First-principles data

formula  symmetry  case  theory  remark  result  measured
Sc5AuAg4  P4/mmm  -  HSE06  -  volume 20.1 Å³/atom  -
L10 FeNi  P4/mmm  -  r2SCAN-L  -  formation energy -0.07 eV/atom  -
Ge5SnS5Se  P3m1  -1.5% biaxial strain in the (10-10) plane  PBEsol  doubtful: the cells may differ in a second way, such as a distortion that only some of them made, so their differences needn't come from the stated change  energy relative to the unstrained cell 0.476 meV/atom; mean in-plane stress, positive in tension -0.687 GPa  -
ScCoF6  R-3  at the lattice parameters of TlCoF6  HSE06  -  magnetic moment 0.50 μB/atom  -
BaSrCu2S2F2  P4mm  -  PBEsol  -  formation energy -2.10 eV/atom  -
Rb2NaBi  P6_3/mmc  -  LDA  -  elastic constant C44 7.80 GPa; Poisson's ratio (Hill average) 0.268; longitudinal speed of sound in a polycrystal 2.576 km/s; transverse speed of sound in a polycrystal 1.450 km/s; elastic Debye temperature 141.1 K  -
TlLi2BiCl6  R-3  -  SevenNet-0 (machine-learned potential)  -  shear modulus (Hill average) 6.98 GPa; Young's modulus (Hill average) 18.33 GPa; elastic constant C11 28.46 GPa; elastic constant C12 10.96 GPa; elastic constant C13 10.57 GPa; elastic constant C33 26.36 GPa  -
NiMoO4  Cmcm  ↑↑↓↓  rVV10+U  -  calculated band gap 3.63 eV  NiMoO4 (C2/m): band gap 2.2 eV